First-principles data

With SevenNet-l3i5 (machine-learned potential), we obtain for BaCuNiAs₂ [I4̄m2] (remark: without LO-TO splitting) a highest zone-center phonon of 205 cm⁻¹.
Calculations on WMoGeSi₃ [Amm2] with PET-MAD-S 1.6 (machine-learned potential) (remark: without LO-TO splitting) yield a highest zone-center phonon of 401 cm⁻¹.
With PET-OMAD-S (machine-learned potential), we obtain for Mg₂Sn₂As₃ [R3m] (remark: without LO-TO splitting) a highest zone-center phonon of 207 cm⁻¹.
Calculations on ScCuTe₂ [P3m1] with MACE-MPA-0 (machine-learned potential) (remark: without LO-TO splitting) yield a highest zone-center phonon of 214 cm⁻¹.